First-principles data

crystal & space group & case & theory & result \\
\hline
Mg$_3$Au & - & (0001)-oriented film, t ≈ 8 Å, outermost Mg atoms replaced with Sc & PBE & work function 2.5 eV \\
monoclinic arsenic selenide & C2/m, no. 12 & two-dimensional structure, 2 layers thick & PBE+D3(BJ) & cleavage energy 0.5 J/m2 \\
AuGaTe2 & P3m1 & (11-20) surface, 8.8 Å film & PBEsol & ionization energy 4.9 eV \\
HfPtBi & I4mm & (110) surface, 4.8 Å film & r²SCAN & work function 4.0 eV \\